Calculated properties

Compound & Symmetry & System & Functional & Remark & Result \\
\hline
amorphous In-Ga-Zn oxide (In:Ga:Zn = 3:2:1) & - & In atom (bonded to 5 O; to 6 O without the defect; 2.29 Å from the defect) at an O vacancy holding one H (charge -1; as H on metal; the missing O was bonded to 3 In and 1 Ga; nearest metals Ga at 1.6 Å, In at 1.7 Å, In at 2.3 Å, In at 2.5 Å and Ga at 3.7 Å) & LAK on r²SCAN geometries & such values missed their lab check, which had only other elements; a learned potential made the glass; it may ionize in a larger cell; metals trap two of the electrons, and in HSE06 such forms are almost never as stable as charge +1 & ¹¹⁵In C_Q -210 MHz \\
Ta$_{3}$B$_{4}$ & Immm, No. 71 & r²SCAN geometry, a < b < c setting & DFT-HSE06 & - & average Fermi velocity 8.98 ×10⁵ m/s \\
Si dangling bond (back-bonded to one Ge, one O and one Si) with added Cl near the interface between HfO$_{2}$/SiO$_{2}$ and Si$_{0.5}$Ge$_{0.5}$(001) strained to the Si lattice & - & 0.6 Å into the Si$_{0.5}$Ge$_{0.5}$ from interface 1, its upper (001) face against SiO$_{2}$ & HISS & one site in one model; the site was built around H, so may be tight; a lower structure may be missing; not checked against measurements & energy of reaction for passivation, with the atomic chemical potential fixed by Cl$_{2}$ molecules and E$_{F}$ at the centre of the Si$_{0.5}$Ge$_{0.5}$ band gap (negative if energy is released) -2.66 eV; passivation reaction energy (negative if exothermic) from HCl, releasing 1/2 H2 (Fermi level at mid-gap of Si0.5Ge0.5) -1.64 eV \\
La in place of Zr paired with a vacancy of O at the 180° domain wall on (010) in polar orthorhombic (Pca21) ZrO2 & - & with the tetragonal pattern reversed and the polar layers in register, which is locally Pbca, charge +1, defect at (0, 0, 0) and (-0.25, -0.25, 0.25) of the non-polar parent's cell, 3-fold O site, one defect per 54 Å² of wall, wall moving with oxygen crossing the cation plane & HSE06 on r²SCAN+rVV10 geometries & not checked against measurements & total barrier to moving the same area of domain wall with no defect present 0.768 eV \\
the transition state of the gas-phase reaction MoO2Cl2 + C6H5OH → MoO(OC6H5)(OH)Cl2 & - & singlet path; second reactant: a molecular model of a phenolic hydroxyl; surface modeled: an oxidised carbon mask, or a resist & ωB97X-D3(BJ) & - & length of the H-O bond being cleaved 1.26 Å; H–O Mayer BO (bond being broken) 0.37; length of the forming Mo–O bond 2.13 Å; Mayer bond index for the forming Mo-O bond 0.54; length of the forming H–O bond 1.17 Å; Mayer bond index for the forming H-O bond 0.53 \\
tetragonal (P42/nmc) HfO2 with La on 12.5% of the cation sites and Nb on 12.5% of the cation sites & - & stress-free, one quasi-random Hf24La4Nb4O64 cell & DFT (LDA) & the same calculation in r2SCAN+rVV10 missed its lab check; the tetragonal cell is distorted, and is tetragonal only on average & mean strain-clamped static permittivity, electronic plus ionic 35.9; ε$_{min}$^S (static, smallest principal value) 26.8; intermediate principal clamped static permittivity ε^S 39.2; highest principal static relative permittivity at constant strain 41.6 \\
Al–Ce co-doped polar o-phase Hf$_{0.5}$Zr$_{0.5}$O$_{2}$ (Pca2_1) with Al on 6.25% and Ce on 3.12% of cation sites, compensated by vacancies on 1.56% of O sites & - & fully relaxed, single Zr$_{15}$Hf$_{14}$Al$_{2}$CeO$_{63}$ SQS & DFT-HSE06 & not checked against measurements & bulk modulus K (VRH) 198 GPa; shear modulus G (VRH) 95 GPa \\
gas-phase dissociation ZrCl2(OEt) → ZrCl(OEt) + Cl & - & - & PBE0-D3(BJ)//ωB97X-D3(BJ) & not checked against measurements; a ground state's spin is unsure & energy required to break the bond at T = 0 K 5.33 eV \\
decomposition of adsorbed cyclic CH(SiCl$_{2}$)CHCHCHCH to adsorbed cyclopentadienyl and adsorbed SiCl$_{2}$ on the silicon-terminated (011) surface of RhSi in the MnP structure (axes ordered b < a < c) & - & - & optB88-vdW//rev-vdW-DF2 & not checked against measurements & energy of reaction with all species adsorbed separately 0.59 eV \\
bare Mo(110) & - & reaction Hf(NMe2)4 → C8H23HfN4* + H* (by C-H scission; Hf(NMe2)4 = tetrakis(dimethylamido)hafnium), 1.12 nm² cell, gas at 10 Pa & transition-state theory on rev-vdW-DF2//r²SCAN+rVV10 & this method missed its lab check on sticking probabilities & common logarithm of the net per-site reaction rate in s⁻¹ at 150 °C, competition from other reactions ignored 4.1; common logarithm of the net per-site reaction rate in s⁻¹ at 250 °C, competition from other reactions ignored 4.1; common logarithm of the net per-site reaction rate in s⁻¹ at 350 °C, competition from other reactions ignored 4.0; common logarithm of the net per-site reaction rate in s⁻¹ at 450 °C, competition from other reactions ignored 4.0 \\
substitutional Pt at the Ru site 0.2 Å below the Ru/Si-terminated (110) surface of CsCl-type RuSi & - & - & rev-vdW-DF2 & this method missed its lab check on pure metals & substitutional energy of Pt at the Ru site (μ_Pt and μ_Ru from the pure solids) -0.31 eV; impurity segregation energy, E(this site) − E(same site type 4.2 Å deep) -0.96 eV \\
Al & Fm-3m, No. 225 & Zr$_{Al}$ & LAK + defect scattering theory & - & Δρ$_{0}$/c in the dilute limit 6.88 μΩ cm per at.% \\